orthorhombic CaMgO<sub>6</sub>Pd<sub>2</sub> (Amm2, no. 38) by hybrid DFT (HSE06) -> theoretical min. direct gap 2.836 eV